Simulation summary

With DFT-r2SCAN, we obtain for V_As near the Al$_2$O$_3$/GaAs(001) interface (Ga-terminated GaAs) (4.7 Å deep in GaAs, measured from interface 1 (upper cation-terminated (001) face of GaAs against Al$_2$O$_3$), 4 Ga neighbours) (remark: one site in one model; a metastable level in HSE06; the same calculation in HSE06 missed its lab check) a +1/0 trap level above the GaAs valence band edge of 0.45 eV and a 0/-1 trap level above the GaAs valence band edge of 0.45 eV.